{"compound": "the reaction Ru(C2H5)Cp(CO)2* → Ru(CH3CH)Cp(CO)2* + H* on Ru(0001) precovered with 3.1 C2H5 per nm²", "system": "1.59 nm² cell", "method": "rev-vdW-DF2", "remark": "this method missed its lab check on clean surfaces' barriers; the barrier may be too high, as the path starts above the reactants' lowest state", "forward barrier Ea,fwd, referenced to the adsorbed reactant [eV]": 0.75, "apparent activation energy relative to the gas-phase reactant [eV]": -1.98, "ETS(covered) − ETS(clean), both relative to the gas phase [eV]": 0.54}